Simulation summary

Formula & Symmetry & Case & Method & Remark & Highest optical phonon frequency at Γ [cm^-1] \\
\hline
CuPb2As3 & Cc & -1.5% biaxial strain in the (010) plane & GGA-PBEsol & without LO-TO splitting & 254 \\
mercury zinc oxide (HgZnO2) & No. 160 & - & MACE-MPA-0 (machine-learned potential) & without LO-TO splitting & 537 \\
Al2BAs3 & I-4m2 & +0.75% biaxial strain in the (001) plane & r²SCAN & without LO-TO splitting & 585 \\
Mo2Si3C5 & No. 160 & +1% biaxial strain in the (0001) plane & GGA-PBEsol & without LO-TO splitting & 822 \\
MgBeZn2Te4 & P3m1 & - & r²SCAN & without LO-TO splitting & 456 \\
cesium rubidium oxide (CsRbO) & No. 216 & - & GGA-PBEsol & without LO-TO splitting & 155 \\
Y2ScAl6 intermetallic & No. 191 & - & GGA-PBEsol & without LO-TO splitting & 405 \\
Ti2WCu intermetallic & No. 123 & - & HSE06 & without LO-TO splitting & 299 \\
Zr2Hf2CN3 & No. 47 & - & GGA-PBEsol & without LO-TO splitting & 602 \\
gold cadmium iodide (Au2CdI4) & No. 121 & on the lattice of Ag2CdI4 & PET-OMat-S (machine-learned potential) & without LO-TO splitting & 126 \\
K2CdGeS4 & I-4 & - & LDA & without LO-TO splitting & 384 \\
LuZrZn6 intermetallic & No. 187 & - & GGA-PBEsol & without LO-TO splitting & 224 \\